{"formula": "free-standing HfO2 slab (parent phase: cubic Fm-3m, orientation: (111), cation layers: 5)", "case": "with 1 adsorbed HF per face in a 44 Å² surface unit cell", "xc": "one-shot HSE06 on r²SCAN+rVV10 orbitals and geometries", "remark": "not checked against measurements; the film left that phase as it relaxed, and what it became depends on the search", "surface excess energy per unit area relative to the parent crystal and gaseous HF at 0 K, averaged over both sides [J m⁻²]": 0.054, "energy with respect to the bulk monoclinic (P21/c) phase and isolated HF at 0 K [meV per cation]": 253.0}